Calculated properties

Task: estimate the optB86b-vdW result for AlInGa4P4Sb2 in P1 (remark: doubtful: it includes the strain energy of another functional's geometry).
Answer: energy of mixing from InGa2P2Sb and AlGa2P2Sb in the Cm structure 2.022 meV/atom